First-principles data

According to SG4, Sn2Zn2As3Sb [C2] (-2.4% biaxial strain in the (001) plane) (remark: without LO-TO splitting) has a top zone-centre optical mode of 246 1/cm.